Calculated properties

formula & system & functional & remark & reaction energy from the separated reactants to the separated products [eV] \\
\hline
methylated amorphous SiO$_{2}$ with 2.8 × 10¹⁴ Si-CH$_{3}$/cm² and 1.4 × 10¹⁴ OH/cm² (SiOCH model) & reaction Ru(tmm)(CO)3 → Ru(tmm)(CO)2* + CO (Ru(tmm)(CO)3 = tricarbonyl(trimethylenemethane)ruthenium) at a full inhibitor layer of pivalic acid (bound by tBuCOOH + OH* → C5H9O2* + H2O; 0.7 per nm²), 1.45 nm² periodic slab model & optB88-vdW//r2SCAN+rVV10 & not checked against measurements; one patch of a glass that a learned potential made; the slab may have a lower form & 1.08 \\